Calculations on hexagonal indium monoarsenide (space group No. 194) with BLYP yield a near-Fermi-level density of states (DOS, window half-width ≈ 0.2 eV) of 0.535 states/eV per atom and an average v<sub>F</sub> of 6.545 10⁵ m/s.
With vdW-DF-C09, we obtain for Ga2BiCl (space group P-6m2) (on the lattice of Ga2SbCl) a near-Fermi-level density of states (DOS, window half-width ≈ 0.2 eV) of 0.304 states/eV per atom.
Calculations on Zr3WRu2Si3 (space group Amm2) (+0.5% biaxial strain in the (100) plane) with PBE yield a near-Fermi-level density of states (DOS, window half-width ≈ 0.2 eV) of 0.381 states/eV per atom, a strain energy of 0.681 meV per atom and an average in-plane stress (tensile positive) of 1.476 GPa.
With PBE, we obtain for cubic perovskite lanthanum manganese oxide a near-Fermi-level density of states (DOS, window half-width ≈ 0.2 eV) of 0.214 states/eV per atom, a DOS spin polarization near E<sub>F</sub> of -21.25 % and a largest atomic spin magnetic moment of 3.531 μB. In the lab, LaMnO3 (Pnma) shows an ordered moment of 3.7 μB (for Mn).
With r2SCAN, we obtain for cubic perovskite CoCaO<sub>3</sub> (at p = 12 GPa) a near-Fermi-level density of states (DOS, window half-width ≈ 0.2 eV) of 0.571 states/eV per atom, a DOS spin polarization near E<sub>F</sub> of -75.75 % and a largest atomic spin magnetic moment of 1.970 μB.
Calculations on hcp rhenium (space group No. 194) (at p = 5 GPa) with r2SCAN yield a near-Fermi-level density of states (DOS, window half-width ≈ 0.2 eV) of 0.790 states/eV per atom, an average v<sub>F</sub> of 5.809 10⁵ m/s and a melting point of 3083 K. Experiment gives Re (P63/mmc) at ambient pressure a melting point of 3180 °C (approximate).
With LDA, we obtain for Hf4TiN5 (space group I4/mmm) (+1% biaxial strain in the (001) plane) a near-Fermi-level density of states (DOS, window half-width ≈ 0.2 eV) of 0.359 states/eV per atom, a strain energy of 5.152 meV per atom and an average in-plane stress (tensile positive) of 7.055 GPa.
Calculations on monoclinic Al<sub>3</sub>AgCo<sub>2</sub> (space group No. 8) (at p = 1.5 GPa) with PBEsol yield a near-Fermi-level density of states (DOS, window half-width ≈ 0.2 eV) of 0.535 states/eV per atom.
With rSCAN, we obtain for rock-salt scandium monobismuthide a near-Fermi-level density of states (DOS, window half-width ≈ 0.2 eV) of 0.159 states/eV per atom and an average v<sub>F</sub> of 6.205 10⁵ m/s.
Calculations on cubic YHF (space group No. 216) with LDA yield a near-Fermi-level density of states (DOS, window half-width ≈ 0.2 eV) of 0.398 states/eV per atom and an average v<sub>F</sub> of 4.513 10⁵ m/s.
With WC, we obtain for cubic tungsten(IV) oxide (space group No. 225) (at p = 6 GPa) a near-Fermi-level density of states (DOS, window half-width ≈ 0.2 eV) of 1.372 states/eV per atom and an average v<sub>F</sub> of 2.175 10⁵ m/s.
With PBE, we obtain for orthorhombic PtPdSi<sub>2</sub> (space group No. 31) (+2% equibiaxial strain in (001)) a near-Fermi-level density of states (DOS, window half-width ≈ 0.2 eV) of 0.252 states/eV per atom, a strain energy of 7.901 meV per atom and an average in-plane stress (tensile positive) of 4.256 GPa.
Calculations on trigonal TiLuSeO<sub>6</sub> (space group No. 149) with PBE (remark: doubtful: the average over energy may be far from the value at the Fermi level itself, and can even change the other way) yield a near-Fermi-level density of states (DOS, window half-width ≈ 0.2 eV) of 0.499 states/eV per atom.
With PBE, we obtain for β1-ZnNi (space group No. 123) a near-Fermi-level density of states (DOS, window half-width ≈ 0.2 eV) of 0.297 states/eV per atom.
Calculations on trigonal PbSiGe<sub>2</sub> (space group No. 156) (uniaxial [0001] strain of -2.25%) with r²SCAN+rVV10 yield a near-Fermi-level density of states (DOS, window half-width ≈ 0.2 eV) of 0.090 states/eV per atom.
Calculations on cubic VYO<sub>3</sub> (space group No. 221) with r2SCAN yield a near-Fermi-level density of states (DOS, window half-width ≈ 0.2 eV) of 0.601 states/eV per atom and a DOS spin polarization near E<sub>F</sub> of 90.84 %.
Calculations on trigonal FeCuOSe (space group No. 156) with revPBE (remark: not the ground state) yield a near-Fermi-level density of states (DOS, window half-width ≈ 0.2 eV) of 0.639 states/eV per atom, an average v<sub>F</sub> of 2.189 10⁵ m/s, a DOS spin polarization near E<sub>F</sub> of -51.90 % and a largest atomic spin magnetic moment of 3.551 μB.
Calculations on ZrHfCN (space group Cm) with r2SCAN yield a near-Fermi-level density of states (DOS, window half-width ≈ 0.2 eV) of 0.224 states/eV per atom.
With r2SCAN, we obtain for tetragonal Co<sub>2</sub>IrTi (space group No. 123) (+1% biaxial (110) strain at constant perpendicular cell length) a near-Fermi-level density of states (DOS, window half-width ≈ 0.2 eV) of 0.984 states/eV per atom, an average v<sub>F</sub> of 3.113 10⁵ m/s, a strain energy of 4.251 meV per atom and an average in-plane stress (tensile positive) of 5.915 GPa.
Calculations on osbornite (titanium(III) nitride) (uniaxial [001] strain of -1%) with WC yield a near-Fermi-level density of states (DOS, window half-width ≈ 0.2 eV) of 0.417 states/eV per atom and an average v<sub>F</sub> of 7.118 10⁵ m/s.
With r2SCAN, we obtain for orthorhombic PtCo<sub>2</sub>Fe<sub>3</sub> (space group No. 65) a near-Fermi-level density of states (DOS, window half-width ≈ 0.2 eV) of 0.675 states/eV per atom, a DOS spin polarization near E<sub>F</sub> of -59.05 % and a largest atomic spin magnetic moment of 3.129 μB.
With LDA (VWN), we obtain for trigonal Ge<sub>2</sub>Ga<sub>2</sub>Te<sub>5</sub> (space group No. 164) a near-Fermi-level density of states (DOS, window half-width ≈ 0.2 eV) of 0.385 states/eV per atom.
With PBE, we obtain for tetragonal Bi<sub>3</sub>Mg<sub>2</sub>Ba<sub>3</sub> (space group No. 115) (lattice fixed to that of Ba<sub>3</sub>La<sub>2</sub>Bi<sub>3</sub>) a near-Fermi-level density of states (DOS, window half-width ≈ 0.2 eV) of 0.508 states/eV per atom.
Calculations on Mn2HgSi (space group P4/mmm) with PBE yield a near-Fermi-level density of states (DOS, window half-width ≈ 0.2 eV) of 0.666 states/eV per atom, an average v<sub>F</sub> of 3.321 10⁵ m/s, a DOS spin polarization near E<sub>F</sub> of -43.63 % and a largest atomic spin magnetic moment of 2.342 μB.